DFT results

hexagonal La2O3 in P-3m1, Rh_La center / hybrid DFT (HSE06) / zero phonon line (hole capture at charge -2) 2.96 eV / relaxation energy (hole capture at charge -2) 1.00 eV / mean phonon energy (hole capture at charge -2) 56 meV / lower bound on the Huang Rhys factor (hole capture at charge -2) 17.8 / classical barrier to nonradiative capture (hole capture at charge -2) 0.96 eV / emission peak if radiative (hole capture at charge -2) 1.96 eV
Al in Fm-3m, Se_Al at the unstable stacking fault along the 1/6[11-2] slip path on (111) / RPBE on r²SCAN geometries (remark: not checked against measurements) / segregation energy (on the site nearest the fault plane, negative if bound) -0.192 eV
ZnInGaO4 (zinc indium gallium oxide) in R3m, Pt_Zn center, ordered structure, charge state +2, 2 unpaired electrons, phonon-carrier scattering neglected, defect concentration 1×10²⁰ cm⁻³, T = 300 K, RTA / r²SCAN + T-matrix and Boltzmann transport (remark: this method missed its lab check on dopants that give free carriers; the defect's scattering is probably a little low; leaves out scattering by the defect's spin or reorientation; the real, disordered material conducts heat much less well) / phonon frequency (below which 50% of the heat is carried) 1.9 THz / phonon mean free path (below which 50% of the heat is carried) 73 nm
alpha-quartz SiO2 in P3221, Zn on Si's site, in its lowest form at each charge / hybrid DFT (HSE06) (remark: not checked against measurements) / relaxation volume (charge -1, Fermi level at the valence band top) 12.1 Å³ / relaxation volume (charge -1, Fermi level at the conduction band bottom) -4.7 Å³
RuCp2 adsorbed on Al-terminated RuAl(100) precovered with 22.3 Ru per nm², 1.61 nm² cell / RPBE//rev-vdW-DF2 (remark: the same calculation in rev-vdW-DF2 missed its lab check on clean surfaces; it may split as it lands; the search may have missed a lower arrangement of the layer) / adsorption energy (negative if bound) -3.14 eV
α-Al2O3, La_Al center, charge 0, atom: O with 3 Al at 1.83 to 1.94 Å and 1 La at 2.48 Å, 2.5 Å from the defect / PBEsol ΔSCF on r²SCAN geometries (remark: such values missed their lab check) / core-level O 1s binding-energy shift (relative to the perfect crystal) -0.56 eV
Zn(C2H5)_ads + H_ads → Zn_ads + C2H6_ads on the (111) surface of nickel / harmonic transition-state theory on r²SCAN+rVV10//rev-vdW-DF2 (remark: the same calculation in rev-vdW-DF2 missed its lab check on barriers) / log10 of the forward rate constant in s⁻¹ (200 °C, per site at unit coverages) -2.0 / log10 of the forward rate constant in s⁻¹ (300 °C, per site at unit coverages) 0.6 / log10 of the forward rate constant in s⁻¹ (400 °C, per site at unit coverages) 2.5 / log10 of the backward rate constant in s⁻¹ (300 °C, per site at unit coverages) 0.8
C15 Rh2La, cell and coordinates from the r²SCAN meta-GGA / LAK / product ρλ of resistivity and mean free path (constant mean free path) 17.6 ×10⁻¹⁶ Ω m²
Ge(110) with a single hydrogen atom chemisorbed on each first-layer germanium atom, etch step (*Ge)(*GeH)GeF2 + HF(g) + H2O(g) → (*Ge)GeF3 + *GeH2 + H2O(g) (HF breaking the Ge-Ge chain bond, with H2O as the proton's relay; once the site has reacted with 1 HF), cell area 1.36 nm² / transition-state theory on r²SCAN+rVV10 (remark: this method missed its lab check on barriers) / log10 of the rate constant of crossing the barrier in s⁻¹ (from the adsorbed state, 25 °C) -13.4 / log10 of the rate constant of crossing the barrier in s⁻¹ (from the adsorbed state, 250 °C) -2.9 / log10 of the rate constant of crossing the barrier in s⁻¹ (from the adsorbed state, 600 °C) 2.7
reaction 5/2 [Al(N(CH3)2)3]2(g) + TaBr5(g) → Ta(s) + 5 Al(N(CH3)2)2Br(g) + 5 CH3NCH2(g) + 5/2 H2(g) / optB88-vdW//rev-vdW-DF2 (remark: this method missed its lab check, putting depositions too far uphill) / electronic reaction energy 10.85 eV / reaction free energy with each gas at 1 bar (200 °C) 2.37 eV / reaction free energy with each gas at 1 bar (300 °C) 0.82 eV / reaction free energy with each gas at 1 bar (400 °C) -0.73 eV
Mo(110) bearing a Cp adlayer, supercell area of 1.75 nm² / r²SCAN+rVV10//rev-vdW-DF2 (remark: not checked against measurements; a forced packing, past saturation) / mean formation energy per adsorbate (4.6 per nm², against CH4(g) and H2(g)) 5.15 eV
bulk crystalline ZrF4 in C2/c, etch reaction ZrF4(s) + H2(g) → ZrHF3(g) + HF(g) / RPBE//r²SCAN+rVV10 (remark: only r2SCAN+rVV10 has a lab check's verdict) / overall reaction energy per atom removed 2.48 eV
Ru-substituted Al3Ta(110) (Al-terminated, one Al → Ru, site depth 4.0 Å) / rev-vdW-DF2 (remark: this method missed its lab check on pure metals) / substitution energy (Ru taken from solid Ru, Al returned to solid Al) 1.21 eV
F on O's site in a stack of monoclinic HfO2(010) between W(110) electrodes with 5.6 more O per nm², 9.9 Å from the electrode's outer plane at interface 1, in the monoclinic HfO2, at a site bonded to 3 Hf, 9.4×10¹³ per cm² / hybrid DFT (HSE06) (remark: one site in one model) / charge state at the electrode's Fermi level 1 e / number of Bader electrons that the electrode gains from the defect 0.39 / length of the F atom's shortest bond, to Hf 2.15 Å / Bader charge of the F atom -0.82 e
3C-SiC in F-43m, Mg_Si center, charge state -2 / DFT-PBEsol / on-site force constant of Mg (in any direction) 14.1 eV/Å²
*Mo(NH3)(PF3) → *Mo(PF3) + *NH3 on β-Mo2N(001) (Mo/N-terminated) / optB88-vdW//rev-vdW-DF2 (remark: the same calculation in rev-vdW-DF2 missed its lab check) / activation barrier from the adsorbed reactant 0.42 eV
homogeneous gas-phase silylation step Co(CH2CHCH2)(CO)3 + SiH4 → Co(SiH3)(CO)3 + CH3CHCH2 / ωB97M-V//ωB97X-D3(BJ) (remark: not checked against measurements; part of the path wasn't followed, so the barrier may be higher) / activation enthalpy at 298 K (from separated reactants, singlet path) 92.4 kJ/mol
H⁺ bound to O at the 180° (010) domain wall in orthorhombic Pca2_1 HfO2, same tetragonal distortion in both domains, no polar-layer offset, q = +1, defect at nonpolar parent coordinates (0.25, 0.75, 0.25), 3-coordinate O site, 53 Å² of DW per defect / LDA on r²SCAN+rVV10 geometries (remark: not checked against measurements; the proton changes its anion as the wall passes; a lower form on the path isn't counted; uncorrected for its images' field, which can attract the wall) / binding energy to the wall (positive if they attract) -0.008 eV
amorphous In-Ga-Zn oxide (In:Ga:Zn = 10:1:1), Zn atom (bonded to 4 O; 2.93 Å from the defect) at interstitial H (charge -1; as a hydroxyl; nearest metals In at 2.5 Å, In at 2.8 Å, In at 2.8 Å, Ga at 2.8 Å and Zn at 2.9 Å) / DFT (r2SCAN) (remark: such values missed their lab check; a learned potential made the glass; it may ionize in a larger cell; metals trap two of the electrons, and in HSE06 such forms are almost never as stable as charge +1; includes a lasting rearrangement of the glass) / quadrupole coupling C_Q of ⁶⁷Zn -16.9 MHz / field-gradient asymmetry η 0.73
unimolecular gas-phase decomposition of Nb(NH2)3 to Nb(NH2)2 + NH2 / ωB97M-V//ωB97X-D3(BJ) (remark: not checked against measurements) / bond dissociation energy at 0 K 3.91 eV
amorphous In-Ga-Zn-O (In:Ga:Zn = 5:1:6), 90 O atoms, quenched, defect-free, sample ID 2 / LAK on r²SCAN geometries (remark: such values missed their lab check; a learned potential made the glass) / mean size of the quadrupole coupling C_Q of ¹⁷O (over all) 2.49 MHz / mean size of the quadrupole coupling C_Q of ¹⁷O (over the 21 bonded to 3 metals) 3.44 MHz / mean size of the quadrupole coupling C_Q of ¹⁷O (over the 69 bonded to 4 metals) 2.20 MHz
Co in P6_3/mmc, freestanding 1.06 nm (10-10) film, atomic layers: 10, termination: Co (both surfaces), as-cut outer layer spacing: 0.71 Å / DFT-PBEsol (remark: not checked against measurements) / excess energy over the bulk crystal (0 K) 0.326 eV/atom / excess energy per nominal surface area (0 K) 2.69 J/m²
SOCl2 on fluorinated monoclinic HfO2(-111) with 18.3 F/nm², undissociated, 0.76 molecules/nm² / ωB97M-V//r²SCAN+rVV10 (remark: not checked against measurements; the surface is metastable, as it has a lower form; a bond of the surface opens) / adsorption energy (negative if bound) -0.88 eV
atomic O adlayer on Ir(211), supercell area of 1.09 nm² / optB88-vdW//rev-vdW-DF2 / mean formation energy per adsorbate (14.6 per nm², against O2(g)) -1.53 eV / mean formation energy per adsorbate (16.4 per nm², against O2(g)) -1.45 eV